Calculated properties

Formula	Theory	Remark	Enthalpy of activation at 298 K (singlet pathway, from separated reactants) [kJ mol⁻¹]
gas-phase addition Mo((CH3)3CN)2Cl2 + SiH2Cl2 → Mo(SiH2ClNC(CH3)3)((CH3)3CN)Cl3	PBE0-D3(BJ)//ωB97X-D3(BJ)	not checked against measurements; part of the path wasn't followed, so the barrier may be higher	54.9